Calculated properties

fluorinated monoclinic HfO2(001), with 7.6 bridging F per nm², after replacing 2.8 O per nm² by 2 F each, removal of one surface atom as HfF4(g), in-plane supercell area: 1.05 nm2 by HSE06//r²SCAN+rVV10 (remark: not checked against measurements; a rebuilt layer, which a real surface needn't reach; an upper bound; the starting surface has a lower form) -> removal energy (at the easiest site found, with any ligands taken from the surface) 3.68 eV
F-covered Si(111) at 3.9 F atoms/nm², starting from the clean (2×2) reconstruction with adatoms and rest atoms, removal of one surface atom as SiF(g), in-plane supercell area: 1.53 nm2 by r²SCAN+rVV10 (remark: not checked against measurements; an upper bound) -> removal energy (at the easiest site found, with any ligands taken from the surface) 4.40 eV
Ag(111) + 4.6 H/nm² (adsorbed on the bare surface), removal of one surface atom as Ag(g), in-plane supercell area: 0.86 nm2 by r²SCAN+rVV10 (remark: not checked against measurements; an upper bound) -> removal energy (at the easiest site found, with any ligands taken from the surface) 3.96 eV
tetragonal SrTiO3(001) with TiO2 termination, initially bare, after uptake of 14.9 HCl/nm², removal of one surface atom as SrCl2(g), in-plane supercell area: 1.21 nm2 by HSE06//r²SCAN+rVV10 (remark: not checked against measurements; a rebuilt layer, which a real surface needn't reach; an upper bound) -> removal energy (at the easiest site found, with any ligands taken from the surface) 3.10 eV
initially bare 4H-SiC(11-20), after adsorbing 18.6 Cl per nm², removal of one surface atom as SiCl4(g), 1.07 nm² cell by RPBE//r²SCAN+rVV10 (remark: not checked against measurements; a rebuilt layer, which a real surface needn't reach; an upper bound) -> removal energy (at the easiest site found, with any ligands taken from the surface) -2.91 eV
hexagonal La2O3 (0001), bare before modification, with 7.5 O/nm² substituted by 2 F each, removal of one surface atom as LaF3(g), in-plane supercell area: 1.20 nm2 by r²SCAN+rVV10 (remark: not checked against measurements; a rebuilt layer, which a real surface needn't reach; an upper bound) -> removal energy (at the easiest site found, with any ligands taken from the surface) 8.26 eV
reconstructed (101) surface of α-cristobalite SiO2 with NH2, with 1.2 HCl per nm² adsorbed, removal of one surface atom as H2O(g), in-plane supercell area: 1.63 nm2 by rev-vdW-DF2//r²SCAN+rVV10 (remark: not checked against measurements; an upper bound; the surface is metastable, as it has a lower form) -> removal energy (at the easiest site found, with any ligands taken from the surface) 3.88 eV
initially bare diamond(100), with symmetric dimers (2×1), after adsorbing 11.9 Cl per nm², removal of one surface atom as CCl(g), 1.01 nm² cell by HSE06//r²SCAN+rVV10 (remark: not checked against measurements; an upper bound; r2SCAN+rVV10's magnetism here may be an artefact) -> removal energy (at the easiest site found, with any ligands taken from the surface) 6.68 eV
Mo(211) + 12.4 Br/nm² (adsorbed on the bare surface), removal of one surface atom as MoBr3(g), in-plane supercell area: 0.97 nm2 by r²SCAN+rVV10 (remark: not checked against measurements; a rebuilt layer, which a real surface needn't reach; an upper bound; r2SCAN+rVV10's magnetism here may be an artefact) -> removal energy (at the easiest site found, with any ligands taken from the surface) 1.36 eV
initially bare Au(100), after adsorbing 0.7 F per nm², removal of one surface atom as Au(g), 1.34 nm² cell by r²SCAN+rVV10 (remark: not checked against measurements; an upper bound) -> removal energy (at the easiest site found, with any ligands taken from the surface) 4.29 eV
rearranged form of amorphous InGaZnO4 with OH, after adsorbing 5.2 HCl per nm², removal of one surface atom as ZnCl2(g), 1.16 nm² cell by HSE06//r²SCAN+rVV10 (remark: not checked against measurements; a rebuilt layer, which a real surface needn't reach; an upper bound; one patch of a glass that a learned potential made) -> removal energy (at the easiest site found, with any ligands taken from the surface) 2.07 eV
initially bare Cu2O(111), after replacing 2.4 O per nm² by 2 Cl each, removal of one surface atom as CuCl(g), in-plane supercell area: 1.24 nm2 by r²SCAN+rVV10 (remark: not checked against measurements; a rebuilt layer, which a real surface needn't reach; an upper bound; its electronic state is in doubt) -> removal energy (at the easiest site found, with any ligands taken from the surface) 3.15 eV